First-principles data

YbSi2(11-21)/Ba3V2O8(01-15) junction by r2SCAN+rVV10 (remark: this method failed a lab check: work of separation) => work of separation 1.06 J/m²
Ca3GeO(110)/Si(111) junction, coincidence cell 3 by r2SCAN+rVV10 => work of separation 3.09 J/m², shortest distance across 1.68 Å, interface dipole -1.34 eV
bilayer MnCl2 by r2SCAN+rVV10 => work of separation 0.190 J/m², shear stiffness 10.6 GPa/nm, gap between the layers' outermost nuclei 3.06 Å
TiCoSb(110)/B(11-20) junction by r2SCAN+rVV10 => work of separation 2.63 J/m², shortest distance across 1.98 Å, interface dipole -0.0933 eV
TaAs2(20-1)/NbAs2(20-1) junction by r2SCAN+rVV10 => work of separation 2.73 J/m², shortest distance across 2.44 Å, contact potential 0.0764 eV
Re(10-10)/TeO3(11-20) junction by r2SCAN+rVV10 (remark: this method failed a lab check: work of separation) => work of separation 4.86 J/m²
Rb2Se3(110)/GaAs(111)B junction, coincidence cell 2 by r2SCAN+rVV10 => work of separation 0.741 J/m², shortest distance across 2.37 Å, interface dipole -1.45 eV
rhombohedral LaAlO3(11-20)/RbTmO2(10-14) junction by r2SCAN+rVV10 => work of separation 0.835 J/m², shortest distance across 2.31 Å, interface dipole 2.22 eV